First-principles data

formula  system  method  remark  activation barrier from an intermediate [eV]  ΔE‡_rev (adsorbed products) [eV]  energetic span δE, max(Ej − Ei) with state j after state i, desorption included [eV]
hydroxylated (101) surface of α-cristobalite SiO2, 4.9 OH nm⁻², all single silanols  reaction O-H* + O-Hf(NEtMe)3* → (O)2Hf(NEtMe)2* + HNEtMe (later ligand exchange; following O-H* + Hf(NEtMe)4 → O-Hf(NEtMe)3* + HNEtMe; the grafted Hf is bonded to one O and one OH of the surface), 1.63 nm² simulation cell  ωB97M-V//r2SCAN+rVV10  r2SCAN+rVV10 missed its lab check on barriers  0.00  0.57  0.42